When S vacancy in Sc3InS6 (space group R3) (site 9b at 0.0 0.69 0.6) is calculated with DD-RSH-CAM (remark: further charges may be stable), the transition level above valence band (+2/0) is 1.94 eV and the transition level below conduction band (+2/0) is 0.80 eV.